tetragonal LaAuSb2 [P4/nmm, #129]
functional: r2SCAN+rVV10
net moment: 0.00 μB per atom

cubic Eu3Ir4Ge4 [I-43m, #217]
functional: r2SCAN
remark: the magnetic order is undecided
net moment: 0.00 μB per atom